Simulation summary

Crystal & Space group & System & lab value & Theory & Remark & Surface formation energy [J/m²] \\
\hline
Sc$_2$AlN$_3$ & P-3m1, trigonal & (10-10) slab, 5.4 Å thin film & - & PW91 & doubtful: it includes the strain energy of another functional's geometry & 2.39 \\
Ta$_3$CN$_2$ & Amm2, orthorhombic & (010) slab, 13.8 Å thin film & - & PET-OMAD-S (machine-learned potential) & - & 3.21 \\
LaFe2AsN & Cmcm & (100) surface, 5.8 Å film & - & PET-OMat-S (machine-learned potential) & - & 1.47 \\
Ti$_3$O$_2$ & R-3c, rhombohedral & (10-11) slab, 6.3 Å thin film & - & PBE & doubtful: it includes the strain energy of another functional's geometry & 1.68 \\
MgGeN$_2$ & R3m, rhombohedral & (11-20) slab, 8.0 Å thin film & - & PET-MAD-S 1.6 (machine-learned potential) & - & 1.36 \\
RbO$_3$Cl & R3m, rhombohedral & (11-20) slab, 6.1 Å thin film & - & PBEsol & - & 0.20 \\
hexagonal CdTe & - & (10-10) slab, 12.1 Å thin film & - & PBE & - & 0.18 \\
RuNi$_7$Si$_4$ & C2/m, monoclinic & (100) slab, 15.2 Å thin film & - & PET-OMat-S (machine-learned potential) & - & 1.79 \\
TaReSi$_4$ & C2/m, monoclinic & (100) slab, 7.9 Å thin film & - & PET-MAD-S 1.6 (machine-learned potential) & - & 1.72 \\
TiN & - & (110) slab, 7.5 Å thin film & - & LDA & - & 3.37 \\
Li$_2$PdO$_2$ & Immm, orthorhombic & (010) slab, 7.6 Å thin film & - & SevenNet-l3i5 (machine-learned potential) & - & 0.55 \\
Sc$_2$O$_3$ & R-3c, rhombohedral & (0001) slab, 4.7 Å thin film & - & vdW-DF2 & doubtful: it includes the strain energy of another functional's geometry & 1.64 \\
Ge$_3$Si$_2$C$_3$ & P3m1, trigonal & (11-20) slab, 4.9 Å thin film & - & PBE & - & 0.92 \\
HfGeN$_2$O & Cc, monoclinic & (010) slab, 12.5 Å thin film & - & SevenNet-l3i5 (machine-learned potential) & - & 1.21 \\
hexagonal TaSi$_2$ & - & (0001) slab, 6.6 Å thin film & - & PET-MAD-S 1.6 (machine-learned potential) & - & 2.28 \\
GeS$_2$ & P3$_2$21, trigonal & (10-10) slab, 11.5 Å thin film & - & LDA & - & 0.07 \\
Ga$_3$NAs$_2$ & Imm2, orthorhombic & (100) slab, 7.6 Å thin film & - & PBE & - & 0.47 \\
PbSnSSe & R3m, rhombohedral & (11-20) slab, 6.4 Å thin film & - & LDA & - & 0.56 \\
α-cristobalite SiO$_2$ & - & (100) slab, 7.6 Å thin film & SiO2 (amorphous): mean surface energy 0.26 J/m² (296 K, total surface energy (enthalpy), heat of solution) & Vashishta (force field) & - & 0.71 \\
Na$_6$PbO$_5$ & I4mm, tetragonal & (100) slab, 11.7 Å thin film & - & PBEsol+D3(BJ) & doubtful: it includes the strain energy of another functional's geometry & 1.28 \\
ZrTiO4 & P21 & (001) surface, 5.1 Å film & - & PBE & - & 2.04 \\
FeSi-type RuSi & - & (001) slab, 4.7 Å thin film & - & LAK & doubtful: it includes the strain energy of another functional's geometry & 1.85 \\
Cs2O & R-3m & (11-20) surface, 6.4 Å film & - & r²SCAN & doubtful: it includes the strain energy of another functional's geometry & 0.22 \\
Ag$_2$CuSn & Pmmn, orthorhombic & (100) slab, 7.1 Å thin film & - & PET-MAD-S 1.6 (machine-learned potential) & - & 0.80 \\